DFT (PBEsol) predicts that Zn3Se2Te in Imm2 has an electron effective mass of 0.09 m_0.
DFT (PBEsol) predicts that BaC2N2Se2 in C2/c (remark: doubtful) has an electron effective mass of 1.66 m_0.
DFT (PBEsol) predicts that Cs2SeCl4Br2 in I4/mmm has an electron effective mass of 0.51 m_0.
DFT (LDA) predicts that Ba2AlNbO6 in Fm-3m (remark: doubtful) has an electron effective mass of 0.92 m_0.